Relaxed structures from a DFT study of Si on C's site near the interface of nitrided SiO2 on 4H-SiC(11-20)

They can include metastable forms and reference structures, such as a clean host or a free molecule. Learned potentials proposed many of the starting structures, and made any amorphous part.

A periodic cell (C67H4N12O60Si108, charge +1, net moment 1 μB), relaxed in HSE06:
251
Lattice="10.6618 0 0 0 10.0772 0 0.2082 1.0451 27.3764" pbc="T T T"
Si 2.613 0.12 0.548
C 2.706 2.055 0.5
Si 4.787 5.423 0.479
Si 0.917 2.867 0.62
Si 9.837 5.395 0.645
Si 8.049 0.418 0.727
Si 0.884 7.863 0.748
Si 6.259 7.861 0.715
C 6.344 9.703 0.696
Si 6.28 2.824 0.793
N 0.738 4.639 0.78
N 4.658 7.102 0.849
N 0.98 9.613 0.837
N 7.872 2.163 0.918
N 6.254 4.607 0.888
N 9.97 7.138 0.9
C 0.045 2.135 2.136
C 8.913 4.678 2.146
Si 1.547 5.366 2.139
C 3.625 9.652 2.117
Si 0.082 0.244 2.179
Si 5.421 0.215 2.212
Si 3.587 2.42 2.158
Si 8.914 2.787 2.196
Si 3.564 4.583 2.221
Si 7.17 5.303 2.24
C 1.825 7.207 2.203
C 7.205 7.186 2.173
Si 3.642 7.74 2.202
Si 8.981 7.809 2.203
C 8.972 9.71 2.166
C 5.4 2.078 2.251
Si 2.715 0.178 3.74
Si 8.089 0.26 3.749
Si 0.921 2.748 3.723
C 0.932 9.69 3.748
C 6.313 9.695 3.748
C 2.686 2.066 3.752
C 8.077 2.159 3.763
Si 6.285 2.756 3.782
C 0.9 4.65 3.76
C 6.35 4.661 3.805
Si 9.792 5.291 3.758
C 4.546 7.236 3.787
C 9.826 7.188 3.763
Si 0.944 7.813 3.765
Si 6.327 7.825 3.763
Si 4.644 5.379 3.957
Si 0.069 0.25 5.298
Si 5.406 0.243 5.288
C 0.061 2.142 5.279
C 5.391 2.138 5.295
Si 3.613 2.747 5.283
Si 8.951 2.765 5.309
C 3.612 4.646 5.337
C 8.96 4.652 5.309
Si 1.833 5.292 5.288
Si 7.209 5.287 5.339
C 1.852 7.184 5.28
C 7.19 7.179 5.293
Si 3.628 7.818 5.317
Si 8.961 7.811 5.307
C 3.625 9.69 5.282
C 8.956 9.698 5.287
C 2.728 2.142 6.824
C 8.056 2.142 6.835
Si 0.953 2.766 6.825
Si 6.281 2.765 6.839
C 0.961 4.655 6.825
C 6.284 4.655 6.843
Si 9.853 5.288 6.841
C 4.515 7.176 6.837
C 9.851 7.182 6.828
Si 0.963 7.806 6.83
Si 6.292 7.805 6.831
C 0.959 9.694 6.83
C 6.287 9.693 6.819
Si 2.73 10.327 6.83
Si 8.064 10.326 6.832
Si 4.508 5.282 6.877
C 0.063 2.14 8.356
C 5.389 2.142 8.358
Si 3.614 2.763 8.377
Si 8.948 2.764 8.377
C 3.616 4.651 8.386
C 8.953 4.653 8.365
Si 1.844 5.285 8.37
Si 7.18 5.288 8.379
C 1.853 7.179 8.352
C 7.185 7.18 8.352
Si 3.625 7.806 8.377
Si 8.96 7.805 8.366
C 3.62 9.695 8.362
C 8.956 9.693 8.36
Si 0.069 10.324 8.378
Si 5.397 10.326 8.359
C 2.72 2.139 9.912
C 8.052 2.141 9.908
Si 0.942 2.759 9.905
Si 6.277 2.768 9.896
C 0.949 4.648 9.895
C 6.285 4.657 9.902
Si 4.513 5.288 9.914
Si 9.836 5.28 9.908
C 4.524 7.184 9.905
C 9.853 7.175 9.887
Si 0.967 7.801 9.893
Si 6.299 7.807 9.89
C 0.958 9.69 9.919
C 6.29 9.694 9.879
Si 2.732 10.321 9.914
Si 8.066 10.325 9.903
C 10.712 2.133 11.432
C 5.39 2.152 11.417
C 8.934 4.645 11.443
C 3.629 4.661 11.436
Si 1.845 5.273 11.429
Si 7.163 5.291 11.442
C 1.864 7.179 11.405
C 7.192 7.187 11.41
Si 8.977 7.805 11.424
C 3.623 9.701 11.45
C 8.951 9.696 11.435
Si 5.409 10.329 11.413
Si 3.602 2.769 11.458
Si 8.929 2.751 11.462
Si 3.643 7.804 11.451
Si 10.727 10.313 11.475
C 9.903 7.175 12.944
C 6.305 9.697 12.944
C 2.673 2.149 13.029
C 8.027 2.131 13.031
Si 0.898 2.724 13.002
Si 6.259 2.775 12.974
C 0.939 4.628 12.965
C 6.276 4.666 13.011
Si 4.491 5.295 12.996
Si 9.855 5.289 12.953
C 4.567 7.177 13.008
Si 1.008 7.793 12.962
Si 6.332 7.802 12.969
Si 2.714 10.342 12.997
Si 8.081 10.304 13.004
C 0.961 9.682 13.066
N 5.228 2.145 14.238
N 2.028 7.109 14.217
N 10.581 2.006 14.305
N 3.497 4.629 14.299
N 7.339 7.141 14.257
N 9.021 9.582 14.331
Si 1.891 5.377 14.396
Si 8.948 7.821 14.421
Si 5.352 10.462 14.36
Si 9.003 2.772 14.525
Si 3.651 2.879 14.459
C 9.009 4.674 14.534
Si 7.254 5.386 14.458
Si 3.597 7.828 14.47
C 3.657 9.693 14.468
Si 10.606 10.333 14.552
H 3.15 10.049 15.373
O 6.343 10.12 15.575
O 0.926 5.167 15.709
O 9.654 7.117 15.727
H 8.426 2.277 15.792
O 6.473 4.944 15.8
Si 9.991 5.511 15.901
O 4.176 7.328 15.899
O 3.156 2.527 15.984
O 0.447 9.901 16.065
O 4.161 4.682 17.106
Si 5.74 5.053 17.216
Si 6.381 10.018 17.156
Si 3.339 3.327 17.4
O 9.552 5.072 17.392
Si 4.63 7.595 17.423
O 5.126 9.119 17.614
O 7.758 9.338 17.583
Si 0.529 9.97 17.698
O 6.401 1.414 17.763
O 5.832 6.566 17.757
O 0.406 1.442 18.101
O 1.903 3.579 18.064
O 6.407 4.001 18.235
O 1.937 9.411 18.259
O 4.22 2.513 18.497
O 3.42 7.326 18.456
O 10.066 9.16 18.549
Si 5.826 2.571 18.7
Si 0.942 2.663 18.986
Si 9.871 5.017 18.971
Si 8.518 9.286 18.995
O 0.432 6.024 19.327
Si 2.728 8.49 19.332
O 10.311 3.528 19.41
O 7.897 8.02 19.777
O 8.613 5.484 19.886
O 8.251 10.581 19.94
O 3.92 9.305 20.051
O 6.299 2.33 20.209
O 1.796 2.166 20.26
O 1.778 7.888 20.5
Si 0.651 6.77 20.747
Si 8.427 6.856 20.741
Si 7.189 1.2 20.946
O 9.888 7.377 21.236
O 6.122 10.149 21.442
Si 4.54 9.784 21.451
Si 2.336 1.834 21.723
O 3.726 1.041 21.822
O 1.022 5.704 21.917
O 7.438 6.623 21.992
O 8.033 1.95 22.113
O 1.161 0.974 22.451
O 4.272 8.602 22.524
O 2.641 3.16 22.608
O 9.666 4.097 22.655
O 6.981 4.213 22.906
Si 8.299 3.267 23.018
Si 10.83 5.131 23.167
Si 6.803 5.79 23.232
O 5.272 6.308 23.502
Si 4.892 7.873 23.808
O 10.164 6.322 24.006
Si 1 10.838 24.039
O 6.321 8.543 24.095
Si 2.311 3.369 24.17
O 1.196 4.514 24.245
O 10.113 10.738 24.421
O 1.851 9.559 24.503
O 8.53 2.781 24.557
O 7.629 5.992 24.623
O 1.661 2.03 24.799
O 8.849 8.252 24.99
O 3.602 3.721 25.073
Si 9.034 6.651 25.076
O 3.936 8.157 25.107
O 7.542 10.516 25.052
Si 8.873 1.339 25.181
Si 7.406 8.928 25.188
Si 2.793 9.128 25.731
Si 4.053 3.959 26.591
O 9.379 6.144 26.577
O 6.93 8.369 26.638
O 3.37 10.422 26.589
O 4.163 5.624 26.745
O 9.175 1.343 26.768
O 5.605 3.477 26.842
H 0.4 3.564 26.765
O 1.831 8.355 26.784
H 5.999 11.092 27.192

A periodic cell (C67H4N12O60Si108), relaxed in HSE06:
251
Lattice="10.6618 0 0 0 10.0772 0 0.2082 1.0451 27.3764" pbc="T T T"
C 2.72 2.076 0.494
Si 4.745 5.38 0.498
Si 2.619 0.138 0.553
Si 0.933 2.878 0.629
Si 8.046 0.421 0.735
Si 9.845 5.397 0.663
Si 6.254 7.861 0.709
C 6.349 9.707 0.7
Si 6.296 2.853 0.79
N 0.74 4.642 0.802
N 6.307 4.618 0.84
N 4.675 7.119 0.818
Si 0.891 7.859 0.766
N 0.986 9.614 0.844
N 7.884 2.162 0.924
N 9.971 7.142 0.908
C 0.051 2.135 2.143
Si 3.572 4.621 2.147
C 3.626 9.651 2.116
Si 0.085 0.245 2.183
Si 5.417 0.227 2.207
C 5.402 2.089 2.25
Si 3.586 2.464 2.168
Si 8.92 2.79 2.199
C 8.913 4.68 2.159
Si 1.554 5.343 2.186
Si 7.158 5.295 2.215
C 1.83 7.2 2.213
C 7.204 7.185 2.173
Si 3.659 7.726 2.178
Si 8.976 7.807 2.206
C 8.974 9.71 2.17
Si 2.716 0.18 3.733
Si 8.084 0.26 3.747
Si 0.922 2.751 3.729
C 6.309 9.692 3.748
C 2.684 2.06 3.756
C 8.075 2.159 3.768
Si 6.28 2.764 3.775
C 0.868 4.649 3.788
C 6.335 4.663 3.8
Si 9.78 5.287 3.769
C 4.541 7.227 3.785
C 9.824 7.187 3.769
Si 0.945 7.808 3.764
Si 6.318 7.816 3.755
C 0.932 9.687 3.754
Si 4.598 5.35 3.933
Si 0.065 0.248 5.296
Si 5.401 0.241 5.282
C 0.055 2.138 5.287
C 5.387 2.137 5.298
Si 3.606 2.749 5.279
Si 8.945 2.766 5.309
C 8.938 4.652 5.32
Si 1.825 5.284 5.292
Si 7.188 5.284 5.33
C 1.848 7.18 5.288
C 7.184 7.178 5.296
Si 3.627 7.811 5.307
Si 8.954 7.808 5.305
C 3.622 9.685 5.284
C 8.952 9.696 5.291
C 3.604 4.645 5.356
C 2.722 2.139 6.829
C 8.05 2.139 6.841
Si 0.947 2.763 6.824
Si 6.273 2.764 6.834
C 0.95 4.652 6.836
C 6.272 4.653 6.849
Si 9.842 5.285 6.839
C 4.509 7.173 6.841
C 9.845 7.179 6.833
Si 0.959 7.801 6.827
Si 6.285 7.802 6.826
C 0.954 9.69 6.834
C 6.282 9.691 6.821
Si 2.727 10.324 6.824
Si 8.058 10.324 6.828
Si 4.494 5.276 6.874
C 5.383 2.139 8.362
C 10.718 2.137 8.362
Si 3.607 2.761 8.375
Si 8.941 2.761 8.375
C 3.609 4.649 8.396
C 8.944 4.65 8.372
Si 1.837 5.281 8.371
Si 7.171 5.285 8.374
C 1.847 7.176 8.357
C 7.179 7.178 8.355
Si 3.62 7.803 8.372
Si 8.954 7.801 8.363
C 3.615 9.693 8.365
C 8.95 9.69 8.364
Si 0.064 10.321 8.375
Si 5.391 10.324 8.355
C 2.714 2.136 9.917
C 8.046 2.138 9.913
Si 0.936 2.756 9.904
Si 6.27 2.766 9.893
C 0.942 4.646 9.902
C 6.279 4.654 9.906
Si 4.505 5.284 9.913
Si 9.829 5.277 9.907
C 4.518 7.181 9.908
C 9.848 7.173 9.891
Si 0.962 7.797 9.89
Si 6.294 7.804 9.887
C 0.953 9.687 9.923
C 6.284 9.692 9.881
Si 2.728 10.319 9.91
Si 8.061 10.322 9.9
C 10.706 2.131 11.437
C 5.385 2.15 11.42
C 8.928 4.643 11.447
C 3.624 4.659 11.442
Si 1.839 5.27 11.429
Si 7.157 5.289 11.44
C 1.859 7.176 11.409
C 7.187 7.185 11.412
Si 3.638 7.802 11.448
Si 8.972 7.802 11.422
C 8.946 9.694 11.438
Si 5.404 10.326 11.41
Si 8.924 2.748 11.461
Si 3.596 2.767 11.457
C 3.618 9.698 11.452
Si 10.723 10.311 11.473
C 9.899 7.172 12.947
C 6.3 9.695 12.946
C 2.668 2.146 13.033
C 8.022 2.129 13.035
Si 0.893 2.722 13.002
Si 6.254 2.773 12.973
C 0.934 4.626 12.969
C 6.27 4.663 13.014
Si 4.486 5.292 12.996
Si 9.85 5.286 12.952
C 4.563 7.175 13.01
Si 1.004 7.791 12.961
Si 6.328 7.8 12.966
Si 2.71 10.34 12.996
Si 8.077 10.301 13.003
C 0.957 9.679 13.069
N 5.224 2.144 14.242
N 2.024 7.107 14.221
N 10.576 2.004 14.31
N 3.493 4.628 14.304
N 7.335 7.14 14.259
N 9.017 9.58 14.335
Si 1.887 5.375 14.397
Si 8.944 7.819 14.42
Si 5.349 10.461 14.358
Si 8.998 2.769 14.525
Si 3.646 2.877 14.459
C 9.005 4.672 14.537
Si 7.25 5.385 14.456
Si 3.594 7.826 14.468
C 3.653 9.691 14.47
Si 10.602 10.331 14.551
H 3.146 10.047 15.374
O 6.34 10.123 15.576
O 0.923 5.166 15.712
O 9.648 7.116 15.73
H 8.423 2.277 15.795
O 6.471 4.946 15.802
Si 9.987 5.51 15.901
O 4.176 7.328 15.898
O 3.155 2.526 15.988
O 0.447 9.9 16.067
O 4.159 4.683 17.112
Si 5.738 5.055 17.217
Si 6.381 10.02 17.156
Si 3.339 3.326 17.402
O 9.553 5.074 17.396
Si 4.628 7.597 17.421
O 5.127 9.119 17.613
O 7.758 9.342 17.585
Si 0.531 9.974 17.699
O 6.4 1.414 17.766
O 5.829 6.567 17.76
O 0.404 1.446 18.098
O 1.905 3.578 18.07
O 6.406 4.002 18.235
O 1.94 9.42 18.264
O 4.221 2.514 18.499
O 3.416 7.332 18.452
O 10.068 9.164 18.548
Si 5.827 2.572 18.703
Si 0.943 2.662 18.991
Si 9.877 5.022 18.975
Si 8.52 9.291 18.998
O 0.44 6.027 19.328
Si 2.733 8.496 19.335
O 10.314 3.531 19.412
O 7.901 8.023 19.778
O 8.62 5.491 19.888
O 8.254 10.588 19.938
O 3.932 9.301 20.051
O 6.304 2.335 20.21
O 1.794 2.153 20.26
O 1.783 7.892 20.499
Si 8.433 6.862 20.748
Si 0.658 6.773 20.751
Si 7.196 1.208 20.952
O 9.896 7.387 21.23
O 6.13 10.155 21.44
Si 4.549 9.781 21.457
Si 2.333 1.822 21.728
O 3.73 1.038 21.812
O 1.03 5.707 21.915
O 7.446 6.632 21.994
O 8.045 1.963 22.108
O 1.165 0.951 22.447
O 4.288 8.597 22.522
O 2.633 3.152 22.602
O 9.692 4.093 22.657
O 7.001 4.225 22.896
Si 8.316 3.277 23.024
Si 0.189 5.132 23.178
Si 6.815 5.799 23.242
O 5.281 6.311 23.494
Si 4.898 7.873 23.822
O 10.177 6.322 24.005
Si 0.995 10.831 24.041
O 6.329 8.54 24.101
Si 2.329 3.36 24.175
O 1.233 4.528 24.245
O 10.105 10.745 24.407
O 1.845 9.557 24.51
O 8.54 2.792 24.559
O 7.65 5.993 24.621
O 1.642 2.034 24.787
O 8.863 8.259 24.956
O 7.545 10.525 25.017
O 3.635 3.663 25.056
Si 9.051 6.661 25.084
O 3.931 8.174 25.097
Si 8.873 1.345 25.184
Si 7.422 8.938 25.185
Si 2.793 9.136 25.746
Si 4.098 3.983 26.568
O 4.286 5.63 26.592
O 9.408 6.16 26.576
O 6.989 8.397 26.641
O 3.363 10.44 26.582
O 9.169 1.335 26.766
O 5.628 3.445 26.848
H 0.402 3.575 26.78
O 1.832 8.36 26.791
H 6.005 11.104 27.198

A periodic cell (C135H8N24O120Si215, charge +2), relaxed in HSE06:
502
Lattice="10.6618 10.0772 0 -10.6618 10.0772 0 0.2082 1.0451 27.3764" pbc="T T T"
Si 5.255 5.741 0.161
C -7.978 12.113 0.542
Si 0.884 2.864 0.631
Si -0.842 5.402 0.632
Si -8.042 10.17 0.575
Si 2.63 10.253 0.604
C 2.733 12.204 0.577
Si -4.462 7.799 0.707
C -4.341 9.673 0.694
C 6.346 9.74 0.687
Si -2.633 10.47 0.729
Si 0.963 12.954 0.653
Si -0.685 15.438 0.719
N 0.72 4.636 0.762
Si 0.884 7.885 0.753
Si 6.236 7.937 0.841
N 0.992 9.637 0.842
Si 8.06 10.529 0.756
Si -4.359 12.928 0.797
Si 6.262 12.944 0.796
Si 4.583 15.36 0.791
Si 0.935 17.889 0.781
N -4.459 4.61 0.915
N -6.036 7.032 0.918
N -0.69 7.146 0.887
N 4.664 7.136 0.939
N -9.665 9.573 0.862
N -2.79 12.233 0.911
N 7.853 12.255 0.933
N -4.302 14.724 0.856
N 0.896 14.714 0.874
N -0.655 17.192 0.914
Si 3.607 4.624 1.885
C 0.033 2.126 2.137
C -1.761 4.685 2.136
Si 1.558 5.358 2.118
C -7.033 9.656 2.127
C 3.621 9.664 2.133
C 0.051 12.213 2.147
Si 0.089 0.231 2.186
Si -1.76 2.8 2.201
Si -3.523 5.288 2.222
C -3.465 7.172 2.16
C 1.815 7.212 2.205
C 7.242 7.199 2.184
Si -7.006 7.739 2.22
Si -1.697 7.805 2.191
Si 3.61 7.769 2.245
C -1.695 9.707 2.163
C 8.976 9.709 2.173
Si -5.243 10.288 2.204
Si 0.077 10.331 2.183
Si 5.377 10.361 2.224
C -5.262 12.167 2.232
Si -7.076 12.528 2.179
Si -1.731 12.85 2.197
Si 3.584 12.823 2.214
C -1.685 14.743 2.163
C 3.589 14.716 2.235
Si 1.833 15.344 2.226
Si -3.412 15.386 2.245
C 1.883 17.224 2.228
Si -1.639 17.887 2.209
C 5.351 12.228 2.256
Si 0.916 2.753 3.715
C 0.904 4.653 3.727
Si -0.876 5.296 3.737
Si -4.36 7.788 3.746
C -9.72 9.677 3.747
C -4.362 9.676 3.739
C 0.938 9.708 3.747
C 6.303 9.717 3.734
Si -7.942 10.256 3.735
Si -2.583 10.322 3.745
Si 2.719 10.311 3.726
C -7.977 12.155 3.742
C 2.7 12.202 3.736
Si 0.928 12.833 3.74
C -4.384 4.663 3.776
Si 4.638 5.37 3.805
C -6.141 7.173 3.776
C -0.84 7.194 3.752
C 4.548 7.234 3.779
Si 0.934 7.827 3.763
Si 6.324 7.844 3.774
Si 8.086 10.344 3.752
C -2.585 12.226 3.757
C 8.067 12.24 3.762
Si -4.368 12.831 3.769
Si 6.273 12.852 3.779
C -4.302 14.741 3.759
C 0.955 14.723 3.767
Si -0.806 15.361 3.76
Si 4.493 15.35 3.779
C -0.814 17.261 3.767
Si 0.973 17.863 3.768
C 3.619 4.651 5.226
Si 0.069 0.245 5.292
C 0.057 2.14 5.266
Si -1.718 2.769 5.301
C -1.728 4.656 5.279
Si -3.501 5.286 5.307
Si 1.832 5.294 5.251
C -3.483 7.177 5.282
C 1.849 7.187 5.269
C 7.194 7.184 5.283
Si -7.031 7.789 5.306
Si -1.714 7.806 5.296
Si 3.623 7.824 5.307
C -7.035 9.677 5.271
C -1.71 9.694 5.282
C 3.618 9.703 5.269
C 8.955 9.697 5.283
Si -5.259 10.311 5.277
Si 0.063 10.329 5.296
Si 5.398 10.333 5.287
C -5.271 12.213 5.276
C 0.058 12.217 5.284
C 5.385 12.219 5.296
Si -7.048 12.828 5.26
Si -1.71 12.841 5.303
Si 3.604 12.835 5.289
C -1.692 14.731 5.292
C 3.611 14.721 5.303
Si -3.449 15.366 5.312
Si 1.84 15.352 5.306
C 1.853 17.249 5.296
Si -1.692 17.887 5.303
Si 0.951 2.765 6.808
C -4.384 4.652 6.833
C 0.957 4.655 6.792
Si -0.823 5.287 6.814
Si 4.507 5.285 6.811
C -6.148 7.173 6.835
C -0.817 7.18 6.816
C 4.512 7.179 6.82
Si -4.376 7.801 6.821
Si 0.956 7.804 6.819
Si 6.289 7.807 6.823
C -9.705 9.692 6.825
C -4.378 9.691 6.811
C 0.953 9.692 6.825
C 6.285 9.693 6.811
Si -7.93 10.322 6.817
Si -2.602 10.324 6.824
Si 2.725 10.328 6.824
Si 8.062 10.327 6.827
C -7.933 12.22 6.802
C -2.609 12.218 6.827
C 2.721 12.217 6.824
C 8.053 12.219 6.828
Si -4.383 12.84 6.823
Si 0.947 12.84 6.829
Si 6.276 12.844 6.833
C -4.378 14.732 6.812
C 0.954 14.727 6.834
Si -0.812 15.363 6.837
Si 4.504 15.356 6.839
C -0.812 17.257 6.826
Si 0.963 17.879 6.83
C 0.061 2.14 8.342
C -1.712 4.651 8.347
C 3.614 4.652 8.335
Si 1.837 5.283 8.342
C -3.481 7.179 8.343
C 1.848 7.177 8.339
C 7.18 7.179 8.341
Si -5.269 10.324 8.349
C -5.276 12.219 8.343
Si -1.716 2.763 8.366
Si -3.488 5.286 8.363
Si -7.039 7.803 8.37
Si -1.708 7.802 8.355
Si 3.62 7.804 8.364
C -7.045 9.694 8.353
C -1.711 9.691 8.353
C 3.616 9.692 8.353
C 8.953 9.691 8.354
Si 0.063 10.321 8.373
Si 5.392 10.326 8.352
C 0.056 12.214 8.356
C 5.385 12.217 8.352
Si -7.05 12.839 8.355
Si -1.719 12.839 8.371
Si 3.61 12.841 8.37
C -1.717 14.728 8.357
C 3.613 14.728 8.365
Si -3.489 15.363 8.36
Si 1.841 15.36 8.369
C 1.85 17.255 8.354
Si -1.705 17.88 8.36
Si 0.066 20.4 8.371
Si 0.94 2.758 9.891
C 0.947 4.647 9.874
C -4.381 4.655 9.891
Si -0.83 5.279 9.89
Si 4.506 5.285 9.882
C -6.143 7.182 9.9
C -0.814 7.173 9.877
C 4.518 7.181 9.891
Si -4.368 7.804 9.881
Si 0.962 7.798 9.881
Si 6.293 7.805 9.88
C -9.708 9.689 9.915
C -4.377 9.692 9.871
C 0.953 9.687 9.914
C 6.286 9.692 9.872
Si -7.933 10.32 9.903
Si -2.601 10.322 9.895
Si 2.728 10.319 9.905
Si 8.062 10.323 9.896
C -7.944 12.216 9.895
C -2.615 12.216 9.901
C 2.715 12.214 9.906
C 8.049 12.216 9.898
Si -4.39 12.843 9.883
Si 0.937 12.834 9.902
Si 6.273 12.844 9.887
C -4.384 14.732 9.884
C 0.943 14.723 9.893
Si -0.832 15.355 9.902
Si 4.507 15.362 9.897
C -0.814 17.251 9.883
Si 0.963 17.876 9.89
C 0.046 2.131 11.42
C -1.732 4.643 11.427
C 3.624 4.659 11.411
Si -3.505 5.289 11.43
Si 1.84 5.271 11.41
C -3.476 7.185 11.403
C 1.858 7.176 11.394
C 7.186 7.184 11.4
Si -7.024 7.802 11.446
Si -1.691 7.802 11.414
Si 3.637 7.801 11.438
C -7.045 9.699 11.443
C -1.716 9.694 11.429
C 3.618 9.697 11.441
C 8.947 9.694 11.429
Si -5.258 10.326 11.405
Si 5.404 10.327 11.405
C -5.277 12.227 11.406
C 0.044 12.207 11.429
C 5.385 12.227 11.41
Si -7.065 12.844 11.443
Si 3.597 12.845 11.449
C -1.735 14.72 11.437
C 3.624 14.737 11.425
Si 1.839 15.347 11.425
Si -3.506 15.366 11.428
C 1.858 17.255 11.405
Si -1.69 17.88 11.417
Si -1.737 2.749 11.45
Si 0.06 10.31 11.469
Si -1.738 12.825 11.456
Si 0.061 20.389 11.47
C 0.934 4.626 12.948
Si -0.813 5.286 12.936
C -0.765 7.172 12.935
C -4.362 9.694 12.939
C 6.3 9.694 12.938
Si -0.814 15.363 12.949
C -0.765 17.25 12.94
Si 0.893 2.723 12.988
Si 4.485 5.291 12.976
C -6.101 7.175 13.008
C 4.561 7.173 12.998
Si -4.336 7.798 12.962
Si 1.001 7.79 12.951
Si 6.326 7.799 12.959
Si -7.953 10.34 12.99
Si -2.585 10.3 12.999
Si 2.709 10.338 12.988
Si 8.076 10.302 12.997
C -7.994 12.224 13.016
C -2.64 12.205 13.026
C 2.668 12.222 13.02
C 8.022 12.206 13.021
Si -4.408 12.849 12.963
Si 0.892 12.797 12.998
Si 6.253 12.849 12.966
C -4.393 14.74 12.998
C 0.932 14.702 12.963
C 6.269 14.739 13.001
Si 4.484 15.369 12.986
Si 1.002 17.869 12.96
C 0.955 9.678 13.063
C 0.954 19.758 13.068
N 2.02 7.104 14.206
N -5.441 12.22 14.23
N 5.223 12.216 14.235
N -3.329 17.216 14.248
N 2.02 17.183 14.217
N -0.087 2.008 14.294
N 3.492 4.626 14.281
N -3.329 7.137 14.252
N -1.646 9.577 14.328
N 9.014 9.581 14.328
N -0.087 12.079 14.304
N 3.491 14.703 14.291
Si -3.415 5.381 14.447
Si 1.885 5.373 14.38
Si -1.719 7.815 14.413
Si -5.316 10.459 14.353
Si 5.346 10.455 14.355
Si -7.018 12.954 14.447
Si 3.644 12.952 14.448
Si -3.416 15.461 14.447
Si 1.883 15.451 14.394
Si -1.721 17.897 14.415
Si -1.665 2.771 14.512
C -1.659 4.671 14.517
Si -7.072 7.825 14.472
Si 3.589 7.822 14.459
C -7.011 9.69 14.463
C 3.65 9.687 14.459
Si -1.665 12.845 14.52
C -1.66 14.749 14.533
Si -0.061 10.329 14.553
Si -0.065 20.416 14.554
H -7.518 10.05 15.368
H 3.142 10.043 15.364
O -4.331 10.118 15.574
O 6.325 10.098 15.577
O 0.921 5.158 15.695
O -1.012 7.109 15.719
O 0.918 15.242 15.709
O -1.016 17.195 15.724
O -4.193 4.929 15.789
H -2.243 12.349 15.787
H 8.421 12.354 15.78
O -4.201 15.023 15.788
Si -0.677 5.502 15.883
O -6.508 7.329 15.911
O 4.156 7.321 15.893
Si -0.68 15.589 15.902
O -7.518 12.606 15.972
O 3.137 12.601 15.97
O 0.435 9.901 16.075
O 0.417 20.018 16.086
O 4.151 4.678 17.098
O 4.153 14.748 17.101
Si -4.288 10.011 17.153
Si 6.354 9.99 17.158
Si -4.933 15.129 17.204
Si 5.735 15.114 17.205
O -1.126 5.049 17.369
Si -6.03 7.584 17.43
Si 4.603 7.583 17.419
Si -7.332 13.398 17.391
Si 3.325 13.394 17.386
O -1.116 15.165 17.403
O -5.537 9.109 17.622
O 5.083 9.112 17.618
O -2.912 9.328 17.578
O 7.712 9.281 17.601
O -4.827 6.55 17.744
Si 0.515 9.954 17.709
Si 0.518 20.037 17.719
O 5.815 6.564 17.751
O -4.262 11.482 17.767
O 6.398 11.464 17.765
O 1.9 3.571 18.07
O 0.41 11.5 18.131
O 1.895 13.646 18.063
O 0.458 1.408 18.211
O -8.744 9.345 18.233
O -4.263 14.077 18.222
O 6.394 14.054 18.225
O 1.913 9.376 18.282
O 3.399 7.296 18.456
O -6.447 12.584 18.485
O 4.203 12.565 18.473
O 3.451 17.39 18.498
O -0.614 9.146 18.556
O -0.626 19.229 18.551
Si -4.841 12.646 18.69
Si 5.807 12.625 18.686
Si -0.815 5.002 18.948
Si 0.96 2.68 19.038
Si -2.164 9.272 18.997
Si 8.489 9.259 19.004
Si 0.939 12.737 18.997
Si -0.797 15.095 18.981
O 0.403 6.016 19.3
Si 2.698 8.443 19.345
Si -7.936 8.482 19.338
O 0.426 16.099 19.346
O -0.364 3.523 19.408
O -0.358 13.603 19.409
O -2.797 8.011 19.78
O -2.779 18.082 19.824
O -2.077 5.471 19.858
O -2.428 10.571 19.938
O 8.215 10.564 19.934
O -2.05 15.554 19.915
O 3.889 9.248 20.083
O -6.783 9.358 20.05
O -4.366 12.418 20.203
O 6.253 12.377 20.204
O 1.792 12.264 20.284
O -8.844 12.377 20.356
O 1.762 7.829 20.52
O 1.777 17.966 20.512
Si 0.61 6.729 20.737
Si -2.27 6.833 20.728
Si 0.653 16.849 20.76
Si -2.231 16.92 20.78
Si 7.145 11.249 20.936
Si -3.486 11.279 20.939
O -0.807 7.354 21.223
O -0.771 17.452 21.262
O 6.093 10.111 21.444
O -4.563 10.164 21.437
Si -6.147 9.806 21.456
Si 4.511 9.758 21.466
Si 2.328 11.917 21.745
O 3.705 11.094 21.832
Si -8.295 12 21.807
O 0.936 5.624 21.89
O -6.945 11.142 21.861
O 1.027 15.792 21.938
O -3.251 6.57 21.978
O -2.63 12.026 22.103
O 7.97 11.987 22.119
O -3.194 16.681 22.064
O -6.412 8.606 22.507
O 1.153 11.059 22.474
O -9.5 11.185 22.541
O 4.271 8.586 22.571
O 2.649 13.231 22.641
O -0.994 14.182 22.646
O -1.085 4.041 22.716
O -7.915 13.288 22.737
O 6.904 14.254 22.93
Si -2.337 13.322 23.023
O -3.663 14.27 22.969
Si 8.204 13.288 23.051
Si 0.076 5.102 23.16
Si -3.9 5.765 23.231
Si 0.167 15.211 23.175
Si -3.828 15.841 23.298
O -5.422 6.31 23.484
O 5.293 6.282 23.582
Si -5.787 7.876 23.794
Si 4.895 7.852 23.838
O -0.558 6.328 23.967
O -0.531 16.396 24.019
O 6.351 8.489 24.126
O -4.357 8.552 24.062
Si 1.025 10.834 24.064
Si -9.646 10.907 24.12
Si 2.311 13.456 24.202
Si 2.293 3.453 24.262
O 1.096 4.503 24.253
O 1.183 14.594 24.258
O -8.808 9.61 24.539
O 1.944 9.585 24.5
O -0.513 10.676 24.466
O 10.117 10.753 24.479
O -2.063 12.829 24.549
O -3.066 5.971 24.614
O 8.376 12.736 24.575
O -3.028 16.035 24.723
O 1.651 12.117 24.826
O -8.949 12.16 24.902
O -1.848 8.246 24.978
O -3.117 10.518 25.02
Si -1.67 6.649 25.066
O -6.738 8.166 25.086
O 3.589 13.816 25.108
O 3.991 8.149 25.185
Si -3.288 8.932 25.175
Si -1.766 11.379 25.187
Si 8.843 11.355 25.249
O -7.172 14.102 25.222
Si -1.581 16.625 25.188
Si 7.367 8.781 25.295
O 7.546 10.361 25.285
O -1.837 18.225 25.272
Si -7.857 9.127 25.747
Si 2.831 9.171 25.773
O -1.291 6.146 26.559
O -3.771 8.39 26.614
O -7.272 10.415 26.611
O 3.397 10.467 26.63
Si 4.045 14.071 26.63
O -1.135 16.097 26.645
O 6.633 8.078 26.717
Si -6.659 14.068 26.734
H 0.399 3.546 26.764
O 1.854 8.384 26.793
O -1.498 11.396 26.775
O 9.205 11.456 26.811
O 5.596 13.551 26.848
O -5.077 13.689 26.827
H 0.431 13.692 26.795
O 1.848 18.416 26.788
O 4.111 15.693 26.862
H -4.681 11.067 27.187
H 6 11.122 27.182
O 4.144 5.723 27.331
